Formula  Symmetry  Functional  Remark  Result
Ti6MoBi2  P-62m  r2SCAN  With all its spins parallel, the crystal lies 4.0 meV per spin above this order in r2SCAN, which is far less than in the model. So its spins don't follow the model, and none of these values can be relied on  asymptotic Curie temperature -76 K
Sr(OH)F  Pmn21  r2SCAN  -  a-axis hole mass mh,a 5.8 mₑ; m*h,∥c 23 mₑ
K2ScAlO4  #82  r2SCAN shifted to the HSE06 gap  -  optical absorption edge at 1 μm⁻¹ (direct transitions only) 6.58 eV; calculated absorption onset relative to the band gap 1.12 eV; optical absorption edge at 10 μm⁻¹ (direct transitions only) 7.02 eV; direct optical absorption coefficient α at λ = 589 nm 0.00 per μm; ideal solar conversion efficiency of a 0.5 micron thick PV cell without phonon-assisted absorption 0.0 %
La5CS4  I4/m  r2SCAN  -  rigidity modulus 47.3 GPa; Young's modulus (Y) 119 GPa; transverse contraction ratio 0.26; ρ 5.58 g cm⁻³; inverse volume compressibility 84.1 GPa; elastic anisotropy index Aᵁ 1.1
C13H10ClNO3S  #2  r2SCAN+rVV10  -  Pugh's ductility index (B/G) 2.04; longitudinal speed of sound 3.71 km/s; vt 2.02 km/s; average sound speed v_avg 2.25 km/s; Debye temperature 308 K; minimum lattice thermal conductivity κ_min 0.91 W m-1 K-1
PdSbO4  #13  r2SCAN  -  Bader volume averaged over Pd sites 12.2 Å3; Bader volume averaged over Sb sites 9.3 Å3; Bader volume averaged over O sites 11.9 Å3
La8AgZn2  #12  r2SCAN  -  CIELAB lightness 87; CIE a* -2; b* coordinate in CIELAB colour space 3; C*ab 4
SrVH2O  I4/mcm  r2SCAN  -  elastic stiffness C11 186 GPa; elastic stiffness C12 53.5 GPa; elastic stiffness C13 45.2 GPa; elastic stiffness C33 228 GPa; elastic stiffness C44 64.6 GPa; elastic stiffness C66 79.4 GPa
LaHoH2I4  #187  r2SCAN+rVV10  -  splitting of the top two valence bands 0.52 eV
Pd8GeSb2  C2/m  r2SCAN  -  product of resistivity and electron mean free path along the least favourable axis 22.0 ×10⁻¹⁶ Ω m²
CsRb2Cu3As2  #166  r2SCAN+rVV10  -  NN Cu–As separation 2.33 Å; NN Rb–As separation 3.47 Å; NN Cs–Rb separation 3.82 Å
C4H16In2N2Sb2Se7  #15  r2SCAN+rVV10  -  average electron effective mass 1.10 mₑ